compound; symmetry; method; ΔEf [eV per atom]
InNbF6; Fm-3m; HSE06; -2.94
Cu16Si8TeSe16S7; Pm; r2SCANh; -0.43